Computed values

InCdGaF6 (P312) by SCAN+rVV10 → energy at which optical absorption first reaches 10 per micrometre 3.683 eV, reflectance at 589 nm 6.986 %, n at 589 nm 1.718, 589 nm extinction coefficient 0.000, n at 193 nm 1.528, 193 nm extinction coefficient 0.517